compound, case, method, remark, ΔE_elec (doublet − quartet) [eV]
gaseous CoCp(C2Me2)⁺, "quartet, cation of: (2-butyne)(cyclopentadienyl)cobalt", PBE0-D3(BJ)//ωB97X-D3(BJ), "the doublet is spin-contaminated, so the true gap may differ much", 0.44
gaseous NiF(iPr-amd)⁺, "quartet, cation of: (N,N'-diisopropylacetamidinato)fluoronickel", r²SCAN-D4//ωB97X-D3(BJ), "the doublet is spin-contaminated, so the true gap may differ much; a ground state's spin is unsure", 0.13